zinc monoxide, H_{i}-Sn_{Zn} complex, charge +1, Cs symmetry, local vibrational mode: the 2nd highest of 4, a bend or wag of H across its bond to O by DFT-r2SCAN → deuterium isotopic shift Δν in the harmonic approximation (D substituted for the defect H) -235.4 cm-1, H/D wavenumber ratio in the harmonic approximation on deuteration of the defect 1.350, Δω_harm (¹⁶O → ¹⁸O at an O site 0.97 Å from the defect H) -2.3 cm-1
β-trisilicon tetranitride, P_{Si}-B_{Si} complex, charge 0, C1 symmetry, local vibrational mode: the 6th highest of 6, in a phonon gap by DFT-r2SCAN (remark: its lab check passed, but had no case like this; may lie within the host's longitudinal optical band) → ¹¹B→¹⁰B isotope shift of the harmonic frequency for the defect's B atom 9.0 cm-1
zinc-blende GeSi, H_{i}-P_{Ge} complex, an ordered alloy, charge 0, C3v symmetry, local vibrational mode: the highest of 4, mainly a stretch of Si-H by DFT-r2SCAN → deuterium isotopic shift Δν in the harmonic approximation (D substituted for the defect H) -525.6 cm-1, H/D wavenumber ratio in the harmonic approximation on deuteration of the defect 1.395, isotopic shift Δν in the harmonic approximation (³⁰Si relative to ²⁸Si at a site 1.54 Å from the H of the defect) -1.6 cm-1
C [Fd-3m], interstitial C next to interstitial H, charge +1, Cs symmetry, local vibrational mode: the 3rd highest of 6 found about its light atoms, a bend or wag of H across its bond to C by DFT-r2SCAN → harmonic isotopic shift Δν relative to ¹²C on ¹³C labeling of the defect's C atom -24.2 cm-1, ¹²C→¹³C isotope shift of the harmonic frequency for one C atom 1.30 Å from the defect's C -18.4 cm-1
monoclinic hafnium(IV) oxide [P2_1/c], H_{i}-W_{Hf} complex, charge -1, C1 symmetry, local vibrational mode: the 2nd highest of 2, a bend or wag of H across its bond to W by DFT-r2SCAN → deuterium isotopic shift Δν in the harmonic approximation (D substituted for the defect H) -334.7 cm-1, H/D wavenumber ratio in the harmonic approximation on deuteration of the defect 1.377
4H-carborundum, O_{i}-Ga_{Si} complex, 4H polytype, charge +1, Cs symmetry, local vibrational mode: the 3rd highest of 3, mainly a stretch of Si-O, in a phonon gap by DFT-r2SCAN (remark: its lab check passed, but had no case like this) → Δω_harm (¹⁶O → ¹⁸O at the defect O) -11.5 cm-1, isotopic shift Δν in the harmonic approximation (³⁰Si relative to ²⁸Si at a site 1.69 Å from the O of the defect) -5.5 cm-1
α-aluminum(III) oxide, H_{i}-Cl_{O} complex, charge +2, C1 symmetry, local vibrational mode: the highest of 3, mainly a stretch of O-H by DFT-r2SCAN (remark: rough, as the stretch pulls hard on its neighbours) → deuterium isotopic shift Δν in the harmonic approximation (D substituted for the defect H) -899.2 cm-1, H/D wavenumber ratio in the harmonic approximation on deuteration of the defect 1.373, Δω_harm (¹⁶O → ¹⁸O at an O site 0.99 Å from the defect H) -10.6 cm-1
aluminium nitride, H_{i}-O_{N} complex, charge 0, Cs symmetry, local vibrational mode: the 3rd highest of 3 by DFT-r2SCAN → deuterium isotopic shift Δν in the harmonic approximation (D substituted for the defect H) -337.3 cm-1, H/D wavenumber ratio in the harmonic approximation on deuteration of the defect 1.353
cadmium(II) telluride, H_{i} center, charge +1, C3v symmetry, local vibrational mode: the highest of 2, mainly a stretch of Te-H by DFT-r2SCAN → deuterium isotopic shift Δν in the harmonic approximation (D substituted for the defect H) -582.2 cm-1, H/D wavenumber ratio in the harmonic approximation on deuteration of the defect 1.408
2H-moly disulfide [P6_3/mmc], Nb_{Mo}-N_{S} complex, 2H polytype, at the measured lattice, charge 0, Cs symmetry, local vibrational mode: the 3rd highest of 4 by DFT-r2SCAN → change in harmonic vibrational frequency on ¹⁵N labelling of the ¹⁴N atom of the defect -17.1 cm-1
gallium mononitride, Li_{i}-Li_{Ga} complex, charge -1, Cs symmetry, local vibrational mode: the highest of 9 found about its light atoms by DFT-r2SCAN (remark: further local modes may be missing) → isotope shift of the harmonic wavenumber (⁶Li in place of ⁷Li at both of the defect's Li) 52.6 cm-1, change in harmonic vibrational frequency upon ¹⁵N labeling of one ¹⁴N located 1.85 Å from the Li of the defect -4.3 cm-1
rutile GeO2 [P42/mnm], Si on Ge's site next to a vacancy of Ge, charge -4, C1 but nearly Cs symmetry, local vibrational mode: the only one, mostly of atoms other than the defect's Si by DFT-r2SCAN (remark: its lab check passed, but had no case like this) → ²⁸Si→³⁰Si isotope shift of the harmonic frequency for the defect's Si atom -2.8 cm-1, Δω_harm (¹⁶O → ¹⁸O at an O site 1.66 Å from the defect Si) -34.9 cm-1